Calculated properties

Compound  Space group  Case  Method  Result
Li$_{2}$Pb$_{2}$PSb  R3m, #160  -  SevenNet-0 (machine-learned potential)  shear modulus (Hill average) 3.45 GPa; Young's modulus (Hill average) 9.99 GPa; elastic constant C11 39.35 GPa; elastic constant C12 21.28 GPa; elastic constant C13 28.91 GPa; elastic constant C33 41.52 GPa
SrCuFeB$_{2}$  I$\bar{4}$m2, #119  -  HSE06 hybrid DFT  calculated band gap 0.0 eV
Mg$_{2}$HgO$_{3}$  C2/c, #15  -  r2SCAN meta-GGA  volume 11 Å³/atom
Ag$_{2}$PdSn  Amm2, #38  -  SG4  calculated band gap 0.0 eV
Pb2CaS3  P-3m1  -  DFT-LDA  elastic constant C13 49.83 GPa; elastic constant C33 101.4 GPa; elastic constant C44 54.95 GPa; Poisson's ratio (Hill average) 0.260; longitudinal speed of sound in a polycrystal 4.263 km/s; transverse speed of sound in a polycrystal 2.427 km/s
CaRhSn5  P4/mmm  -  GGA-PBEsol  density of states within about 0.2 eV of the Fermi level 0.369 states/eV per atom; shear modulus (Hill average) 25.18 GPa; Young's modulus (Hill average) 67.27 GPa; elastic constant C11 105.4 GPa; elastic constant C12 48.46 GPa; elastic constant C13 53.18 GPa
ZrRhPdAu  Pmmm, #47  -  HSE06 hybrid DFT  elastic Debye temperature 351.1 K
YbAg$_{2}$Si$_{2}$  Fmmm, #69  -  r2SCAN meta-GGA  calculated band gap 0.0 eV
GeSn$_{2}$Se$_{2}$Te  P3m1, #156  -  r2SCAN meta-GGA  density 5.842 g/cm³; mean distance to the nearest neighbour 2.837 Å; lattice constant a 4.213 Å; lattice constant c 11.02 Å; mean distance from the Ge site to its 6 nearest neighbours 2.998 Å
CsCl-type PdIn  -  (111) in-plane biaxial strain of +2%  HSE06 hybrid DFT  volume 18 Å³/atom
Mg$_{2}$Pb$_{3}$S$_{5}$  R$\bar{3}$m, #166  [1$\bar{1}$00] axis strained uniaxially by +1%  MACE-MPA-0 (machine-learned potential)  volume 23 Å³/atom
TaCo$_{5}$  Cmmm, #65  -  MACE-MPA-0 (machine-learned potential)  energy of formation -0.1 eV/atom